Simulation summary

Crystal  Symmetry  Method  Remark  Result
AlSr₂  C2/m, #12  r²SCAN  -  volume 42.1 Å³/atom
GaSr₂GeN  P2₁/m, #11  r2SCAN with spin–orbit coupling  The undoped crystal's own electrons and holes change the coefficient by 10 μV/K or more up to 10¹⁸ per cm³ at 300 K, up to 10¹⁹ at 600 K and up to 10²⁰ at 900 K, and the second set's often at heavier doping and lower temperature too. Those values hang on the gap, and on giving electrons and holes the same relaxation time. r2SCAN usually makes a gap too narrow. HSE06 gives these bands a gap of 0.50 eV  undoped Seebeck coefficient (third, 300 K) -20 μV/K
AuNb4P2S20  C2/c  HSE  -  calculated least direct gap 0.32 eV
NbAs(001)/CoAsS(010) interface  -  r2SCAN+rVV10  -  interface dipole -0.56 eV